{"compound": "monoclinic Cu2CrGaO4", "space_group": "#12", "system": "Ni(Cu), substitution level 1/8", "method": "PBEsol", "ΔE_sub [eV]": 0.67}
{"compound": "Fe2Co3", "system": "thin (0001)-oriented layer, approx. thickness: 8 Å, orientation: {111} (parent cubic basis), substitution: Mn for outermost Co", "method": "PBEsol", "work function Φ [eV]": 3.77}
{"compound": "monoclinic GdY3Sc4O12", "space_group": "#6", "method": "r2SCAN", "remark": "doubtful", "conduction-band effective mass [m₀]": 3.18}
{"compound": "LuS2", "space_group": "C2/m", "method": "MACE-MPA-0+D3(BJ) (machine-learned potential)", "incompressibility [GPa]": 86}
{"compound": "orthorhombic WPt", "space_group": "#38", "method": "r2SCAN", "lattice parameter a [Å]": 4.489, "b-axis length [Å]": 8.467, "cell parameter along the c axis [Å]": 4.846}
{"compound": "tetragonal WRh2Cu", "space_group": "#139", "system": "(100) slab, 3.9 Å thin film", "method": "WC", "D(E) averaged from about 0.2 eV below to about 0.2 eV above EF [states/eV per atom]": 1.179}
{"compound": "monoclinic Co2Ge3", "space_group": "#15", "method": "r2SCAN+rVV10", "E_f [eV per atom]": -0.02}
{"compound": "orthorhombic Li3BrI2", "space_group": "#44", "system": "(010) slab, 13.1 Å thin film", "method": "MGGAC", "VBM depth below vacuum [eV]": 7.42}
{"compound": "orthorhombic Sr3Sn5", "space_group": "#63", "method": "r2SCAN+SOC", "D(E) averaged from about 0.4 eV below to about 0.4 eV above EF [states/eV per atom]": 0.384}
{"compound": "tetragonal KLiCrO4", "space_group": "#82", "system": "(100) slab, 11.0 Å thin film", "method": "PBEsol", "calculated band gap [eV]": 2.60}
{"compound": "hexagonal Mg2RhAl3", "space_group": "#194", "system": "Mg(Rh)⁰, 36-atom host supercell", "method": "r2SCAN", "average nearest-neighbor outward relaxation at the defect site [Å]": 0.129, "largest host-atom relaxation distance [Å]": 0.137}
{"compound": "hexagonal CaMg6La", "space_group": "#187", "system": "V(Ca)⁰, pure-element reservoirs, 48-atom supercell", "method": "r2SCAN", "ΔEf [eV]": 1.43}
{"compound": "trigonal MgZn2SSe2", "space_group": "#156", "system": "(11-20) slab, 4.0 Å thin film", "method": "HSEsol", "E_vac − E_CBM [eV]": 3.07}
{"compound": "tetragonal Ca2Ag3Ga4Al", "space_group": "#115", "method": "BEEF-vdW", "D(E) averaged from about 0.4 eV below to about 0.4 eV above EF [states/eV per atom]": 0.429}
{"compound": "monoclinic Mg2HfZrN4", "space_group": "#10", "system": "Ga(Mg) (site 1 of 2), substitution level 1/8", "method": "AM05", "remark": "doubtful: it includes the strain energy of another functional's geometry", "ΔE_sub [eV]": 2.41}
{"compound": "rhombohedral La2CoRhO6", "space_group": "#148", "system": "(11-20) slab, 5.6 Å thin film", "method": "r2SCAN", "net spin moment [μB/atom]": 0.20}
{"compound": "hexagonal MgTi4InC2", "space_group": "#187", "system": "In(Mg)⁰, pure-element reservoirs, 32-atom supercell", "method": "PBEsol", "ΔEf [eV]": -1.12}
{"compound": "orthorhombic MnNi5", "space_group": "#65", "method": "HSE06", "D(E) averaged from about 0.2 eV below to about 0.2 eV above EF [states/eV per atom]": 0.285, "spin polarization P close to the Fermi level [%]": -17.00, "highest spin moment of any atom [μB]": 3.849}
{"compound": "monoclinic BiSBr", "space_group": "#11", "system": "two-dimensional structure, 3L", "method": "TASK", "E_vac − E_CBM [eV]": 4.22}
{"compound": "rhombohedral RbSnCl3", "space_group": "#148", "system": "Tl(Sn), 25% Tl-doped", "method": "PBEsol", "calculated widest band gap in the vicinity of the Fermi level [eV]": 2.302, "calculated occupied-unoccupied gap [eV]": 0.196}
{"compound": "C15 NbCo2", "space_group": "Fd-3m", "system": "Ir substituting for Nb, 1 in 8", "method": "LDA", "remark": "doubtful", "total magnetic moment per cell [μB]": 0.045, "highest spin moment of any atom [μB]": 0.003}
{"compound": "rhombohedral Al4Ti3C6", "space_group": "#166", "method": "PBEsol", "E_f [eV per atom]": -0.40}
{"compound": "monoclinic SrTeO4", "space_group": "#13", "system": "(001) slab, 10.6 Å thin film", "method": "BEEF-vdW", "VBM depth below vacuum [eV]": 6.51}
{"compound": "Y2C electride", "space_group": "R-3m", "system": "(10-11) surface, 12.2 Å film", "method": "r2SCAN", "surface energy γ [J m-2]": 1.25}